Calculated properties

## WCr2B3 in Cmcm
GGA-PBE results
atomic volume: 9.1 Å³/atom

## Ga₄P₃F₃ in C2
HSE06@PBE results
theoretical E_g: 1.44 eV